Calculated properties

Crystal, Symmetry, Case, Theory, Remark, Result
ScGe2 (scandium digermanide), Cmcm, +2% biaxial strain in the (001) plane, PBEsol, -, V/N 18.3 A^3/atom
Pt2Rh, Immm, -, r2SCAN+rVV10, -, V/N 14.6 A^3/atom
AuGe3Sr, I4mm, -, PET-OMAD-S (machine-learned potential), -, heat of formation -0.47 eV per atom
Mg4SSe2Te, P-4m2, -, LDA, doubtful, hole effective mass m_h* harmonically averaged over directions 0.652 m₀
Mo2Ta, P4/nmm, -, OFR2, -, density of states within about 0.2 eV of the Fermi energy 0.429 states/eV per atom
Ge6SiO8, F-43m, -, PBEsol, doubtful, hole effective mass m_h* harmonically averaged over directions 3.986 m₀
Mg3Pd4Zn2, P-3m1, -, HSE06, -, density of states within about 0.2 eV of the Fermi energy 0.255 states/eV per atom
ordered MoSb0.5P0.5, Pmn21, -, HSE06, -, V/N 16.6 A^3/atom
Al4CoPt2, R-3m, -, MACE-MPA-0 (machine-learned potential), -, incompressibility 158 GPa
CdS2SeZn2, C222, -, HSE06, without LO-TO splitting, highest Γ-point phonon frequency 318 1/cm
CaCdAsH, P63mc, +1% uniaxial strain along [11-20], optB88-vdW, -, V/N 20.8 A^3/atom
AgBSe2, Cc, at 4 GPa, PBEsol, without LO-TO splitting, highest Γ-point phonon frequency 808 1/cm